6R-PbI2, two-dimensional crystal, 1L by revPBE+D3(BJ) -> E_vac − E_VBM 6.23 eV
TiZr2N3 (P-3m1) by DFT (PBEsol) -> formation energy -1.93 eV atom⁻¹
CdZn2Mg3Te6 (P31m), (10-10) facet, film 20.1 angstroms in thickness by PBE0@PBE -> calculated direct gap Eg,dir 3.150 eV
Al4Cu (I4/m), (001) facet, film 3.9 angstroms in thickness by DFT (PBEsol) -> DOS within ~0.2 eV of EF 0.808 states/eV per atom
GaTiO3 (R3c) by SCAN -> DOS within ~0.4 eV of EF 0.506 states/eV per atom, DOS spin polarization near EF 98.67 %, maximum local spin moment 0.878 μ_B
SnO (Pmn21) by GLLB-SC -> mh* (harmonic average over directions) 0.819 m0
2H-SiC (P63mc), neutral carbon-on-silicon antisite defect, 36-site supercell by DFT (PBEsol) -> calculated maximum gap around the Fermi energy 2.214 eV, calculated HOMO-LUMO gap 2.214 eV; vs experiment: undoped SiC (2H, P63mc): band gap 3.2 eV
Sn2Si7Ge (Cm) by MACE-MPA-0 (machine-learned potential) -> bulk elastic modulus 76 GPa
willemite-II Si3N4, neutral nitrogen-site vacancy, 28-site supercell by PBE+D3(BJ) -> calculated maximum gap around the Fermi energy 1.882 eV, calculated HOMO-LUMO gap 0.000 eV; vs experiment: undoped Si3N4 (amorphous): band gap 5.0 eV (298 K)
InSc3N4 (Pmmm), neutral nitrogen-site vacancy (site 1 of 3), 32-site supercell by DFT (PBE) -> calculated maximum gap around the Fermi energy 0.355 eV, calculated HOMO-LUMO gap 0.000 eV
Ga3PAs2 (P63mc), indium substitutional on gallium (next to 4 As), site fraction 1/18 by DFT (PBEsol) -> calculated maximum gap around the Fermi energy 0.637 eV, calculated HOMO-LUMO gap 0.637 eV
SnSiO4 (I41md) by MACE-MPA-0+D3(BJ) (machine-learned potential) -> isotropic shear modulus μ (Hill approximation) 89.93 GPa, Young's modulus (Voigt–Reuss–Hill average) 237.3 GPa, C11 419.8 GPa, C12 10.22 GPa, C13 161.9 GPa, C33 558.4 GPa